{"formula": "1L-ZrS₃ on a Ti(10-11) electrode", "xc": "r²SCAN+rVV10 with HSE06 band edges", "remark": "the sheet didn't stay whole; this method failed a lab check: a barrier's change between two contacts, against spectra", "barrier height ΦBn [eV]": 0.00836, "barrier height ΦBp [eV]": 2.02}
{"formula": "RhGe/AlP(110) metal-semiconductor junction", "xc": "r²SCAN with HSE06 band edges", "remark": "this method failed a lab check: a barrier's change between two contacts on one III–V crystal; this method failed a lab check: a barrier's change between two nitrides or other such compounds on Si or Ge", "barrier height ΦBn [eV]": 0.838, "barrier height ΦBp [eV]": 1.42}
{"formula": "tetragonal MoO₂(100)/monoclinic InTaO₄(010) stack", "xc": "r²SCAN+rVV10 with HSE06 band edges", "remark": "this method failed a lab check: a barrier's change between two metals on one substrate", "barrier height ΦBn [eV]": 2.49, "barrier height ΦBp [eV]": 2.87}
{"formula": "cubic Ag(111)/cubic Rb₂Te(111) stack", "xc": "r²SCAN+rVV10 with HSE06 band edges", "remark": "this method failed a lab check: a barrier's change between two metals on one substrate", "barrier height ΦBn [eV]": 0.498, "barrier height ΦBp [eV]": 2.02}
{"formula": "tetragonal IrO₂(110)/tetragonal MgF₂(110) stack", "xc": "r²SCAN+rVV10 with HSE06 band edges", "remark": "this method failed a lab check: a barrier's change between two metals on one substrate", "barrier height ΦBn [eV]": 4.22, "barrier height ΦBp [eV]": 5.41}
{"formula": "monolayer arsenene on Pt(111)", "xc": "r²SCAN+rVV10 with HSE06 band edges", "remark": "this method failed a lab check: a barrier's change between two contacts, against spectra", "barrier height ΦBn [eV]": 0.907, "barrier height ΦBp [eV]": 1.20}
{"formula": "Cmcm YSi(010) on P42/mnm MgTa2O6(101)", "xc": "r²SCAN+rVV10 with HSE06 band edges", "remark": "this method failed a lab check: a barrier's change between two metals on one substrate", "barrier height ΦBn [eV]": 0.487, "barrier height ΦBp [eV]": 3.96}
{"formula": "monoclinic Ta₂Se₃(10-1)/rhombohedral ZnPdF₆(01-12) stack", "xc": "r²SCAN+rVV10 with HSE06 band edges", "remark": "this method failed a lab check: a barrier's change between two metals on one substrate", "barrier height ΦBn [eV]": 1.19, "barrier height ΦBp [eV]": 2.72}